DFT results

Calculations on a Ta atom (in Cl3HOTa; bonded to O and 3 Cl, and to 2 O of the surface) of the adsorbed product of the step O-TaCl4* + H2O → O-TaCl3(OH)* + HCl (earlier: TaCl5 binds at O-H and loses Cl as HCl) on amorphous InGaZnO4 with 6.9 OH per nm² (coverage 0.86 per nm²) with PBEsol ΔSCF on r2SCAN+rVV10 geometries (remark: not checked against measurements; one small patch, and a learned potential made the glass; the surface is metastable, as it has a lower form; the product may have lower forms; less sure, as electrons probably drifted into a level that the hole pulls down; less sure for a transition metal in a compound) yield a Ta 4f7/2 BE shift from Ta with 5 bonded Cl neighbors in TaCl5 vapor of -2.15 eV.
With ωB97M-V//ωB97X-D3(BJ), we obtain for the protonolysis reaction RhH(CO)4(g) + HI(g) → RhI(CO)4(g) + H2(g) an Eckart tunneling correction factor for the highest transition state at 100 °C of 1.1, an Eckart tunneling correction factor for the highest transition state at 200 °C of 1.1, an Eckart tunneling correction factor for the highest transition state at 300 °C of 1.1 and an Eckart tunneling correction factor for the highest transition state at 400 °C of 1.
Calculations on the gas-phase dissociative electron attachment e⁻ + (CH2SiH2)2 → C2H7Si2⁻ (SMILES [CH]1[SiH2]C[SiH2]1) + H (parent molecule: 1,3-disilacyclobutane) with B2GP-PLYP-D3(BJ)//ωB97X-D3(BJ) (remark: not checked against measurements) yield a 0 K thermochemical threshold energy of 2.38 eV.
Calculations on AlNi [No. 221] (in uniaxial strain normal to (100), lateral lattice held) with DFT (r2SCAN) (remark: run without spin, though a magnetic state lies lower at the highest stress) yield an interatomic distance for the most elongated Ni–Ni neighbor pair under 0% tensile strain of 2.860 Å, an interatomic distance for the most elongated Ni–Ni neighbor pair under 1.2% tensile strain of 2.895 Å, an interatomic distance for the most elongated Ni–Ni neighbor pair under 3% tensile strain of 2.946 Å, an interatomic distance for the most elongated Ni–Ni neighbor pair under 6% tensile strain of 3.032 Å, an interatomic distance for the most elongated Ni–Ni neighbor pair under 9% tensile strain of 3.118 Å and an interatomic distance for the most elongated Ni–Ni neighbor pair under 12% tensile strain of 3.204 Å.
Calculations on Ca/Hf co-substituted wurtzite GaN with cation-site fractions of 8.33% Ca and 8.33% Hf ((0001) film at 0% biaxial strain, one quasi-random Ga40Ca4Hf4N48 cell) with DFT-PBEsol (remark: the same calculation in HSE06 missed its lab check) yield a theoretical band gap (counting any defect levels) of 1.61 eV.
With DFT-PBEsol, we obtain for tetragonal (P42/nmc) ZrO2 with Sr on 3.12% of the cation sites and W on 3.12% of the cation sites (stress-free, one quasi-random Zr30SrWO64 cell) (remark: not checked against measurements) a mean optical dielectric constant of 5.55.
With r2SCAN+rVV10, we obtain for hydroxylated monoclinic HfO2(-111) (2.3 terminal OH and 2.3 bridging OH per nm²) with adsorbed BCl3 (coverage 0.76 per nm², intact) (remark: a bond of the surface opens) a Q_Bader(adsorbate), net of 0.04 e and a shift in the local vacuum level above the surface upon adsorption of 0.44 eV.
Calculations on the elementary step *AlH(N(CH3)3) → *AlH + *N(CH3)3 on the (0001) surface of cobalt with RPBE//rev-vdW-DF2 (remark: this method puts whole depositions too far uphill) yield an energy of reaction with all species adsorbed separately of 0.57 eV.